{"formula": "orthorhombic indium oxyfluoride (InOF)", "sg": "Pmmn, #59", "xc": "r²SCAN+rVV10 shifted to the HSE06 gap", "refractive index at long wavelengths": 1.79, "electronic permittivity": 3.22, "refractive index at 589 nm": 1.83, "birefringence at long wavelengths": 0.079, "birefringence at 589 nm": 0.089, "Abbe number": 30}
{"formula": "trigonal BiFeIO6", "sg": "P-31c, #163", "xc": "r²SCAN shifted to the HSE06 gap", "refractive index at long wavelengths": 2.82, "electronic permittivity": 7.98, "refractive index at 589 nm": 1.52, "birefringence at long wavelengths": 0.466, "birefringence at 589 nm": 1.317, "onset of direct absorption at 1 per μm [eV]": 1.40}
{"formula": "orthorhombic (NO)(BrOF4)", "sg": "Pnma, #62", "xc": "r²SCAN+rVV10 shifted to the HSE06 gap", "refractive index at long wavelengths": 1.79, "electronic permittivity": 3.22, "refractive index at 589 nm": 1.85, "birefringence at long wavelengths": 0.092, "birefringence at 589 nm": 0.117, "Abbe number": 18}
{"formula": "C18H8N2", "sg": "P21/c", "xc": "r²SCAN+rVV10 shifted to the HSE06 gap", "refractive index at long wavelengths": 2.43, "electronic permittivity": 5.91, "refractive index at 589 nm": 3.04, "birefringence at long wavelengths": 1.700, "birefringence at 589 nm": 2.652, "onset of direct absorption at 1 per μm [eV]": 2.68}
{"formula": "YAg3Sc2S6", "sg": "C2/m", "xc": "r²SCAN shifted to the HSE06 gap", "refractive index at long wavelengths": 2.54, "electronic permittivity": 6.47, "refractive index at 589 nm": 2.73, "birefringence at long wavelengths": 0.138, "birefringence at 589 nm": 0.166, "Abbe number": 9.6}
{"formula": "monoclinic Na3MnSiO4(CO3)", "sg": "P21/m, #11", "xc": "r²SCAN+U shifted to the HSE06 gap", "refractive index at long wavelengths": 1.67, "electronic permittivity": 2.78, "refractive index at 589 nm": 1.70, "birefringence at long wavelengths": 0.105, "birefringence at 589 nm": 0.123, "Abbe number": 27}
{"formula": "triclinic C24H20O10S2", "sg": "P-1, #2", "xc": "r²SCAN+rVV10 shifted to the HSE06 gap", "refractive index at long wavelengths": 1.88, "electronic permittivity": 3.55, "refractive index at 589 nm": 1.98, "birefringence at long wavelengths": 0.450, "birefringence at 589 nm": 0.549, "Abbe number": 11}
{"formula": "tetragonal Cs2SeBr2Cl4", "sg": "I4/mmm, #139", "xc": "r²SCAN+rVV10 shifted to the HSE06 gap", "refractive index at long wavelengths": 2.15, "electronic permittivity": 4.62, "refractive index at 589 nm": 2.33, "birefringence at long wavelengths": 0.181, "birefringence at 589 nm": 0.297, "Abbe number": 7.3}